Calculated properties

r2SCAN+rVV10 gives C₁₅H₇F₃N₂OS in #2 a nearest neighbours (C–H) of 1.08 Å, a nearest neighbours (C–N) of 1.16 Å, a nearest neighbours (C–F) of 1.34 Å, a nearest neighbours (C–O) of 1.35 Å, a nearest neighbours (C–C) of 1.38 Å and a nearest neighbours (C–S) of 1.78 Å. r2SCAN+U predicts that cebaite-(Ce) (Ba₃Ce₂(CO₃)₅F₂) has an electrons per atom (filled shells, C 2p) of 1.3, a band centre from the valence band top (filled shells, C 2p) of -7.88 eV, an electrons per atom (filled shells, O 2p) of 4.7, a band centre from the valence band top (filled shells, O 2p) of -5.03 eV, an electrons per atom (filled shells, F 2p) of 5.6 and a band centre from the valence band top (filled shells, F 2p) of -4.88 eV.